NbAl₃ (I4/mmm, No. 139), helium trapped by the niobium vacancy by r2SCAN meta-GGA (remark: not checked against measurements) -> log10 of the vacancies per host atom needed to trap half of the He (100 °C) -39.8, log10 of the vacancies per host atom needed to trap half of the He (400 °C) -22.4, log10 of the vacancies per host atom needed to trap half of the He (800 °C) -14.3